Computed values

Y6Ga2N (Fm-3m, No. 225) | GGA-PBEsol | cell volume per atom: 23.1 Å³/atom